Computed values

formula	space group	system	method	remark	result
isolated Mo atom adsorbed on 1L-WS2 at +3% biaxial strain	-	-	DFT (PBEsol)	the same calculation in r2SCAN+rVV10 missed its lab check on metal adatoms; the adatom is metastable, as it's lower once it enters or rearranges the surface	adsorption energy from the free atom (negative if bound) -2.752 eV
a Si vacancy with added H near the interface of SiO2 on Si(001) (model 2)	-	2.7 Å into the Si from interface 1	DFT (r2SCAN)	one site in one model; includes a wider rearrangement of the stack; not checked against measurements	passivation reaction energy (negative if exothermic) exchanging atoms with H2 molecules (Fermi level at mid-gap of Si) -0.65 eV
diamond cubic Si	Fd-3m	Bi on Si's site next to Se on Si's site, in its lowest form at each charge	DFT (r2SCAN)	-	relaxation volume (charge 0) 18.2 Å³; slope of the formation energy with tensile biaxial strain in the (001) plane (charge 0) -139 meV/%; slope of the formation energy with tensile strain under uniaxial stress along [110] (charge 0, minimum over orientations) -90 meV/%; slope of the formation energy with tensile strain under uniaxial stress along [110] (charge 0, maximum over orientations) -41 meV/%
bilayer of α-In2Se3-type Al2Se3 (fourfold side down) sliding from AbBcA BaAcB to AbBcA CbBaC stacking	-	bottom-up stacking notation, uppercase anions	DFT-LDA	not checked against measurements; rough, as the gap is nearly or fully closed; the LDA lacks long-range dispersion	interlayer binding energy (in AbBcA BaAcB stacking) 8.89 meV/Å²
reaction Al(N(CH3)2)(EtCp)* → Al(N(CH3)2)* + (EtCp)* on Al-terminated NiAl(100)	-	-	optB88-vdW//rev-vdW-DF2	this method puts whole depositions too far uphill; an adsorbate's ring lies on the surface, and has nearly left its metal	reaction energy (each species adsorbed separately) -0.45 eV
gas-phase ligand exchange V(N(CH3)2)4 + AlCl3 → V(N(CH3)2)3Cl + Al(N(CH3)2)Cl2	-	-	ωB97M-V//ωB97X-D3(BJ)	not checked against measurements	reaction enthalpy at 298 K -28.1 kJ/mol; Gibbs energy of reaction at 100 °C and 1 bar -38.7 kJ/mol; Gibbs energy of reaction at 200 °C and 1 bar -41.6 kJ/mol; Gibbs energy of reaction at 300 °C and 1 bar -44.4 kJ/mol; Gibbs energy of reaction at 400 °C and 1 bar -47.2 kJ/mol
Ga/Y co-substituted wurtzite AlN with cation-site fractions of 8.33% Ga and 8.33% Y	-	zero stress, one Al40Ga4Y4N48 SQS supercell, best unconstrained minimum-energy path found for switching 48 f.u.	r2SCAN+rVV10	not checked against measurements	switching barrier 78.1 meV per formula unit
rutile (TiO2)	-	Re substituting for Ti (Re_Ti), net spin moment: 2 μB for charge +1, 3 μB for charge 0, metastable defect configuration for charge +1	HISS + one-dimensional multiphonon theory with HSE06 coupling	the carrier changes its orbital on the way; depends on the cell's size; other routes probably dominate; such values missed their lab check badly, and real capture can be far faster	direct multiphonon capture cross-section at 300 K (electron capture at charge +1) 3e-18 cm²
O vacancy near the amorphous SiO2/β-Ga2O3(-201) interface	-	5.1 Å into the amorphous SiO2 from interface 1, total charge +1, reaction: Si-H-Si → Si-Si + H on a nearby anion	DFT (r2SCAN)	one path at one site in one model; not checked against measurements	forward barrier 2.44 eV
dimerized Si0.5Ge0.5(100) (2×1) with one Cl adsorbed on every dimer atom	-	one impact of a neutral 35 eV Ar atom, 0° incidence (along the normal), aimed 0.1 Å from the top Si atom, passing an Cl 1.9 Å above the top at 0.64 Å and an Si at the top at 0.10 Å, slab temperature 0 K, at the time the force on the projectile peaks	r2SCAN+rVV10 on r2SCAN geometries	not checked against measurements; one trajectory, not a mean	potential energy (relative to the slab at rest and the projectile far away) 15.41 eV
aqueous complex formation ([Zn(H2O)6]^2+ + C6H18N4 = [Zn(C6H18N4)(H2O)2]^2+ + 4 H2O)	-	ligand, in any protonation state: triethylenetetramine	r2SCAN-D4/SMD//B3LYP-D4 with no outer waters	the same calculation in ωB97M-V/SMD missed its lab check; the method's mean absolute error on like measurements is 10.1 log units	log10 of the binding constant at 25 °C 23.7
one extra Ni atom in a BPSG network with three B and two P to every 14 Si	-	+1 charge state, average over supercells	r2SCAN+rVV10 on r2SCAN geometries	not checked against measurements; the glass is a bond-switching model	barrier to migrate 10 Å from its lowest site 1.65 eV
penetration of atomic fluorine into the silicon-terminated (112) surface of tetragonal-phase WSi2	-	most weakly bound F adatom at a coverage of 4.8 atoms/nm² (4 per cell), the rest remaining adsorbed, from its most stable surface site to its most stable subsurface site within 2.15 Å of the surface	BEEF-vdW on rescaled rev-vdW-DF2 geometries	not checked against measurements; the saddle leads to a state with another adatom moved	overall barrier (without zero-point energy) 5.13 eV
the reaction TiBr4* → TiBr3* + Br* on Si-terminated C54-TiSi2(111) precovered with 17.6 H per nm²	-	1.36 nm² cell	rev-vdW-DF2	this method missed its lab check on clean surfaces' barriers; the layer has a lower arrangement that the search missed; the surface itself rearranges; the search may have missed a lower arrangement of the layer; may include a further rebuilding of the surface	energy of the transition state relative to the gas-phase reactant 0.31 eV
In-Ga-O in the amorphous phase (In:Ga at. ratio 1:5)	-	O atom (of a hydroxyl; neighbours Ga at 1.89 Å (which has 4 O), Ga at 1.90 Å (4 O); H at 1.018 Å; 1.02 Å from the defect) at interstitial H (charge +1; as a hydroxyl; nearest metals Ga at 2.3 Å, Ga at 2.5 Å, Ga at 2.6 Å, Ga at 3.0 Å and Ga at 3.2 Å), 1 eV smearing, energy calibration from the experimental ZnO peak position	r2SCAN with a full core hole	such values missed their lab check; a learned potential made the glass	onset of the O K-edge absorption (where the cross-section reaches 0.25 Mb) 534.05 eV; centroid of the O K-edge absorption (over 528 to 548 eV) 539.78 eV; peak energy of the O K-edge absorption (the only peak) 539.8 eV
N-vacancy–2H complex near the interface of a Si3N4 overlayer on the polar GaN faces	-	6.0 Å from the Si3N4/N-face GaN(000-1) interface (interface 2), on the GaN side	DFT (r2SCAN)	one site in one model; one charge is only metastable; the same calculation in HSE06 missed its lab check	transition level above valence band of GaN (+1/0) 2.73 eV; transition level above valence band of GaN (+1/-1) 2.57 eV; transition level above valence band of GaN (0/-1) 2.40 eV
amorphous SiO2 surface at a coverage of 4.1 F atoms per nm²	-	C atom (bonded to 3 H and C; one of 3 alike) of intact adsorbed (3-aminopropyl)triethoxysilane, adsorbed at an areal density of 0.69/nm²	r2SCAN on r2SCAN+rVV10 geometries	one small patch, and a learned potential made the glass; the surface is metastable, as it has a lower form	Bader charge of C (ground state) 0.12 e; Bader charge of C (with the core hole, counting its charge) -1.08 e; adsorbate's gain of Bader electrons with the core hole (which overstates the charge transfer) 0.04; range of the initial-state C 1s shifts over the like atoms (highest less lowest) 0.07 eV
zinc-blende AlP	F-43m	Pd on Al's site, with the pure elements as reservoirs	r2SCAN with HSE06 band edges	not checked against measurements	formation energy with Fermi level in mid gap 2.94 eV; most stable charge with Fermi level in mid gap 0.00 e
cubic ZnS	-	migration of the Au interstitial, path: the lowest for long-range travel, charge +1	hybrid DFT (HSE06)	not checked against measurements	lowest principal value of the saddle's elastic dipole less the ground state's orientation average (positive if it expands the crystal) -6.5 eV; middle principal value of the saddle's elastic dipole less the ground state's orientation average (positive if it expands the crystal) -3.3 eV; highest principal value of the saddle's elastic dipole less the ground state's orientation average (positive if it expands the crystal) 2.6 eV
orthorhombic PbZrO3	-	Er on Pb's site, on the 4h site with 8 O neighbours at a mean 2.73 Å	DFT (r2SCAN)	-	distance from the Er atom to its nearest neighbour, O (charge +1) 2.27 Å; displacement of the Er atom from the lattice site (charge +1) 0.21 Å; distance from the Er atom to its nearest neighbour, O (charge -1) 2.21 Å; displacement of the Er atom from the lattice site (charge -1) 0.24 Å
GaN(0001) surface precovered with 3/4 ML NH2 and 1/4 ML NH3 atop Ga, with 7.6 HF per nm² then adsorbed	-	removal of one surface atom as NH3(g), in-plane supercell area: 1.05 nm2	rev-vdW-DF2//r2SCAN+rVV10	not checked against measurements; an upper bound; the polar slab has an unscreened field	removal energy (at the easiest site found, with any ligands taken from the surface) 0.42 eV
reaction SiH3Cl* → SiH3* + Cl* on Ru/Si-terminated CsCl-type RuSi(110) precovered with 12.3 F per nm²	-	periodic surface cell of 0.97 square nanometres	harmonic transition-state theory on RPBE//rev-vdW-DF2	the surface itself rearranges; the layer rearranges into a lower form than its reference; the layer has a lower arrangement that the search missed; the barrier may be far too high, as the path may not begin at the reactant's lowest pose; counts from the reactant's rearranged layer; the top may be too high, as its layer is in a higher form than the reactant's; may include a further rebuilding of the surface; only an estimate, as no saddle converged	log10 of the backward rate constant in s⁻¹ (300 °C, per site at unit coverages) 1.9
In-Ga-O in the amorphous phase (In:Ga at. ratio 1:2)	-	O atom (bonded to 1 In and 2 Ga; 2.81 Å from the defect) at interstitial H (charge -1; as a hydroxyl; nearest metals Ga at 2.4 Å, In at 2.6 Å, Ga at 2.7 Å, Ga at 2.8 Å and Ga at 3.1 Å)	DFT (r2SCAN)	not checked against measurements; a learned potential made the glass; metals trap two of the electrons, and in HSE06 such forms are almost never as stable as charge +1; includes a lasting rearrangement of the glass; without the cell's charged background, about 0.2 eV higher per unit of positive charge; with the core hole its sign may differ	initial-state O 1s binding-energy shift (relative to its element's mean in the defect-free film) 0.32 eV; initial-state O 1s binding-energy shift (relative to the same atom without the defect) 0.26 eV
α-Al2O3(0001) (hydroxylated, bridging OH: 15.3 nm⁻²)	-	band of the bend of OH bonded to two Al and Ru (mixed with the bend of OH bonded to two Al; the highest in wavenumber of 3 such; one mode per cell) at the reacting site after the step O-H* + Ru(EtCp)2 → O-Ru(EtCp)* + EtCpH, slab model with a cell area of 1.4 nm²	DFT (PBEsol)	not checked against measurements; the product may have lower forms; rough, from few k-points	infrared intensity (per cell, summed over both in-plane directions) 530 km/mol
In-Zn-O in the amorphous phase (In:Zn at. ratio 1:3)	-	Zn atom (neighbours O at 1.94, 1.96 and 1.97 Å; H at 1.69 Å; nearest metal Zn at 2.66 Å; 1.69 Å from the defect) at an O vacancy holding two H (charge 0; as two H on metals; the missing O was bonded to 1 In and 3 Zn; nearest metals In at 2.0 Å, Zn at 2.1 Å, Zn at 2.1 Å, Zn at 2.3 Å and In at 3.3 Å)	HSE06 ΔSCF on r2SCAN geometries	not checked against measurements; a learned potential made the glass	core-level Zn 2p binding-energy shift (relative to its element's mean in the defect-free film) -0.33 eV
near-interface O_i at the GaN(0001)/HfO2 interface	-	5.4 Å into the GaN from interface 2, the N face, (000-1), of GaN against HfO2, bonded to 4 Ga at charge +2, bonded to 2 Ga + 1 N at charge 0	HISS	one site in one model; includes a wider rearrangement of the stack; the defect moves or rebonds away from this site; the same calculation in HSE06 missed its lab check	effective correlation energy U (charge +1) -0.11 eV
bare Mo(110)	-	gain peak (mostly the C-H stretch of CH bonded to two C and Ru) in the infrared difference spectrum (after less before, reacting groups only, field normal to the surface, 20 cm-1 line width) of the step RuCp2 → Ru(C5H5)* + C5H5*, 1.1 nm² cell	r2SCAN+rVV10	such values missed their lab check in r2SCAN+rVV10; the product may have lower forms	harmonic wavenumber 3238 cm-1
InGaZnO4 quenched into the amorphous state at 270 K ps⁻¹	-	Ga atom (bonded to 4 O; 3.23 Å from the defect) at interstitial H (charge -1; as a hydroxyl; nearest metals Zn at 2.3 Å, Zn at 2.4 Å, In at 3.0 Å, Ga at 3.0 Å and In at 3.0 Å)	DFT (r2SCAN)	such values missed their lab check; a learned potential made the glass; metals trap two of the electrons, and in HSE06 such forms are almost never as stable as charge +1	quadrupole coupling C_Q of ⁷¹Ga -20.0 MHz; field-gradient asymmetry η 0.53
4H-SiC	-	Si-Sc pair (Si_C–Sc_Si), 4H polytype, charge +1, on the Si site with 4 C at 1.88 to 1.89 Å and the C site with 4 Si at 1.88 to 1.90 Å, atom: Sc with 3 C at 2.13 to 2.17 Å and 1 Si at 2.58 Å, part of the defect	HSE06 ΔSCF on r2SCAN geometries	such values missed their lab check, which had only other elements	core-level Sc 2p binding-energy shift (relative to Sc on Si's site at charge -1) 1.61 eV
tetragonal TiBaO3	-	Pt substituting for Ti (Pt_Ti)	DFT (r2SCAN)	the perfect host is probably unstable at 0 K	distance from the Pt atom to its nearest neighbour, O (charge +3) 1.93 Å; displacement of the Pt atom from the lattice site (charge +3) 0.16 Å; distance from the Pt atom to its nearest neighbour, O (charge +2) 1.92 Å; displacement of the Pt atom from the lattice site (charge +2) 0.15 Å; distance from the Pt atom to its nearest neighbour, O (charge +1) 1.98 Å; displacement of the Pt atom from the lattice site (charge +1) 0.14 Å
an As vacancy near the interface of Al2O3 on cation-terminated In0.5Ga0.5As(001)	-	2.0 Å into the In0.5Ga0.5As from interface 1, the upper cation-terminated (001) face of In0.5Ga0.5As against Al2O3, at a site bonded to 2 Ga + 2 In	hybrid DFT (HSE06)	one site in one model	net spin moment (charge state +2) 1 μB; shortest distance across the vacancy, In-In (charge state +2) 4.46 Å; largest Hirshfeld spin of one atom, on In (charge state +2) 0.44 μB
metal-insulator-metal stack (monoclinic HfO2(010), Mo(110) electrodes, O excess of 5.6 atoms/nm²)	-	Mo atom (bonded to 1 O at 2.03 Å, 8 Mo at 2.51 to 3.23 Å and 1 Y at 3.56 Å; bonded to the added Y; in the electrode's outer plane) at Y on Hf's site (3.0 Å into the monoclinic HfO2(010) from the electrode's outer plane) in a stack	PBEsol ΔSCF on r2SCAN geometries	atoms' shifts narrowly missed their lab check; one small model of the interface; atoms move off their sites	core-level Mo 3d5/2 binding energy (from the Fermi level, calibrated to one measured line) 227.96 eV; core-level Mo 3d binding-energy shift (relative to the mean line inside the electrode without the defect) -0.23 eV; initial-state part of the Mo 3d shift (relative to the mean line inside the electrode without the defect) -0.18 eV; final-state (screening) part of the Mo 3d shift (relative to the mean line inside the electrode without the defect) -0.05 eV